{"compound": "CoPt2NiSi4", "space_group": "Pm", "method": "PET-OMat-S (machine-learned potential)", "remark": "without LO-TO splitting", "highest zone-center phonon [cm⁻¹]": 404}
{"compound": "RuGe", "space_group": "Pm-3m", "system": "-2.4% [001] uniaxial strain", "method": "DFT (PBEsol)", "remark": "without LO-TO splitting", "highest zone-center phonon [cm⁻¹]": 178}